DFT results

According to r²SCAN+rVV10, YPS₄ in I4₁/acd has a magnetic moment of 0.00 μB per atom.
At the r2SCAN meta-GGA level, the (30-34) surface of hP16-WB₃ shows a surface energy σ of 3.15 J/m2.
According to HSE06 hybrid DFT, KLiO in P4/nmm has an average volume per atom of 17.8 Å³ per atom.
At the r2SCAN meta-GGA level, the (101) surface of Ca₇Cu₈NiO₁₆ in Pmm2 (remark: may be polar) shows a surface energy σ of 1.14 J/m2.
At the r2SCAN meta-GGA level, TbCuSi in P63/mmc (remark: 4f moments left out) shows a magnetic moment of 0.00 μB per atom. In experiments on TbCuSi (AlB2 type, P6/mmm), the saturation moment per atom is 2.43 μB.
At the r2SCAN meta-GGA level, FeSi-type CoSi shows a mass per unit volume of 6.86 g cm⁻³, a signed distance to the hull of all other phases (positive above) of -105 meV per atom, a cohesive energy Ec of 5.18 eV/atom and a DOS(EF) of 0.14 per eV per atom. In the lab, it shows a density of 6.65 g/cm³ (cubic).
According to r²SCAN+U, Sm2NiMnO6 in P21/c has an elastic shear modulus of 87 GPa and a modulus of elasticity in tension of 227 GPa.
According to r2SCAN meta-GGA, the (001) surface of Ta₃In in P4/nmm has a WF of 3.79 eV.